adsorbed CHCHCH on Al-terminated θ-CuAl$_2$(001) by rev-vdW-DF2 → smallest bond length between C of the adsorbate and Al of the surface 2.04 angstrom, C–H bond distance in the adsorbate 1.10 angstrom, intra-adsorbate C–C bond length 1.42 angstrom